Ca₂Pd₂Cu, thin film exposing the (100) face, thickness: approx. 7 Å, indexing: ordered cell, substitution: Sr for outermost Ca
functional: hybrid DFT (HSE06)
mean density of states in a window of roughly ±0.2 eV centred on E_F: 0.314 states/eV per atom

PdNi₂InSb(112̄0) surface (P3m1), 4.2 Å thin film
functional: r2SCAN+rVV10
remark: doubtful
mean density of states in a window of roughly ±0.2 eV centred on E_F: 0.764 states/eV per atom

Zr₃Ti₂Ag (P4/mmm)
functional: MACE-MPA-0 (machine-learned potential)
ΔH_f: -0.01 eV/atom

Ba₂Zn₇In (C222), strontium substitutional on barium, 1-in-6 replacement
functional: SG4
mean density of states in a window of roughly ±0.4 eV centred on E_F: 0.577 states/eV per atom

Ga2NP (Cm), Cd substituting for Ga (site 1 of 6), 1 in 12
functional: BEEF-vdW
remark: doubtful: it includes the strain energy of another functional's geometry
energy of substitution: 1.45 eV

tetragonal rutile SnO₂(101) surface, 13.3 Å thin film
functional: hybrid DFT (HSE06)
calculated bandgap energy: 2.33 eV
experiment: bulk SnO2 (tetragonal, P42/mnm): band gap 3.6 eV

CoNbGe2 (P4/nmm), (100) surface, 12.9 Å film
functional: DFT (PBEsol)
surface energy per unit area: 2.05 J/m^2

pyrite-type PdN₂, bromine substitutional on nitrogen, 1-in-32 replacement
functional: DFT (r2SCAN)
remark: doubtful: the k-mesh, or the interpolation on it, may be too coarse
relative change in volume per atom: 5.302 %

Cu₂HgGeS₄ (Fmm2)
functional: PBEsol0
calculated bandgap energy: 1.77 eV
experiment: Cu2HgGeS4 (high-temperature orthorhombic, Pmn21): band gap 1.6 eV

Zr₂Ta₃C₅ (I4/mmm)
functional: DFT (r2SCAN)
mean density of states in a window of roughly ±0.2 eV centred on E_F: 0.285 states/eV per atom

Sr3PbCu2O4F4 (Amm2)
functional: SevenNet-l3i5 (machine-learned potential)
v_t (polycrystal): 2.547 km s⁻¹
elastic Debye temperature θ_D: 343.4 K

In₃GaSe₄ (P6̄m2), phosphorus substitutional on selenium (site 1 of 4), 1-in-24 replacement
functional: DSH
remark: doubtful
total spin magnetic moment of the cell: 1 Bohr magnetons